DFT results

* amorphous-phase InGaZnO4, O atom (bonded to 1 In, 1 Ga and 1 Zn; 2.06 Å from the defect) at interstitial H (charge -1; as a hydroxyl; nearest metals Ga at 2.4 Å, Zn at 2.7 Å, In at 2.7 Å, Ga at 2.9 Å and Ga at 3.0 Å): HSE06 on r2SCAN geometries (remark: such values missed their lab check; a learned potential made the glass; metals trap two of the electrons, and in HSE06 such forms are almost never as stable as charge +1; includes a lasting rearrangement of the glass) C_Q (e²qQ/h) of ¹⁷O 4.21 MHz